Computed values

| crystal | symmetry | system | theory | result |
|---|---|---|---|---|
| monoclinic lithium stannate | - | (001)-oriented surface | DFT (r2SCAN) | depth of the conduction band minimum below the vacuum level in semilocal DFT 0.91 eV; ionization energy (IE) calculated with a semilocal XC functional 5.11 eV |
| monoclinic Zr$_5$Se$_2$S$_4$ | C2/m | (010)-oriented surface | DFT (r2SCAN) | surface energy 0.65 J/m2 |
| Nb$_6$Fe$_7$ mu phase | - | - | DFT (r2SCAN) | volume 14.5 Å3/atom |
| orthorhombic potassium lithium tin telluride (K$_2$Li$_2$SnTe$_4$) | Ibam | - | hybrid DFT (HSE06) | calculated lowest direct bandgap 1.77 eV; calculated SOC-corrected band gap 1.56 eV |
| chromium aluminum carbide MAX phase | P6$_3$/mmc | - | DFT (LDA) | formation energy from the elements -0.24 eV atom⁻¹ |
| ZrSnF6 | P2/c | (011) surface | DFT (r2SCAN) | surface energy 0.33 J/m2 |
| rhombohedral aluminum tantalum nitride (AlTa$_{11}$N$_{12}$) | R32 | - | DFT (LDA) | bulk modulus 356 GPa |
| hexagonal Sc-Fe-Sn compound ScFe$_6$Sn$_6$ | P6/mmm | (10$\bar{1}$0)-oriented surface | DFT (r2SCAN) | surface energy 1.08 J/m2 |
| orthorhombic tantalum molybdenum boride (TaMo$_2$B$_2$) | Cmmm | - | DFT (r2SCAN) | G 201 GPa; Young's modulus 495 GPa |
| orthorhombic europium silicide (Eu$_2$Si) | Pnma | - | HSEsol | calculated lowest direct bandgap 0.17 eV; volumetric mass density 6.13 g cm⁻³; E$_{hull}$ (compound itself excluded from the hull) -32 meV per atom |
| orthorhombic Li-Sr-Sn compound Li$_3$Sr$_2$Sn$_5$ | Ibam | (021)-oriented surface | DFT (r2SCAN) | work function 3.46 eV |
| orthorhombic Y2Mo3O12 | Pbcn | temperature: 300, carriers: electrons, doping: 19 | DFT (r2SCAN) | AMSET n-type PF_best/PF_worst at 300 K and the optimal doping for the best axis 8.6; zT_max (n-type, 300 K, assumed κ$_{lat}$) 0.16; electron deformation potential 0.7 eV; high-frequency dielectric constant used as input to AMSET 2.8; DC dielectric constant specified in the AMSET settings 7.0; effective polar phonon frequency in energy units 44 meV |
| beta-CsBiS$_2$ | P2$_1$/c | - | r2SCAN+rVV10 | ionisation energy of a hydrogen-like donor 77.4 meV; hydrogenic donor radius 6.57 Å; effective static dielectric constant seen by a point charge 15.1 |
| orthorhombic ScTe$_2$S | Cmcm | - | r2SCAN+D4 | formation energy from the elements -0.96 eV atom⁻¹ |
| orthorhombic silver copper sulfide | Pnma | - | DFT (r2SCAN) | lowest antisite pair formation energy 0.49 eV |
| Sc4C2S | R-3m | - | r2SCAN+rVV10 | volume 16.3 Å3/atom |